Simulation summary

With DD-PBE0 on HSE06 geometries, we obtain for Al on Si's site next to a vacancy of N in Si2N2O in Cmc21 (charge +1, spin 1/2, about C1 symmetry, nucleus: O with 2 Si at 1.59 to 1.66 Å, 1.59 Å from the atom with the most spin) (remark: this charge is never the stable one; not fully relaxed) a ¹⁷O isotropic hyperfine coupling constant of -27.2 MHz, an axial component of the ¹⁷O hyperfine tensor, (A∥ − A_iso)/2 of -7.03 MHz, an oxygen-17 quadrupole coupling constant (QCC) of -5.69 MHz and a spin density integrated over the atom's Voronoi cell of 0.043 electrons.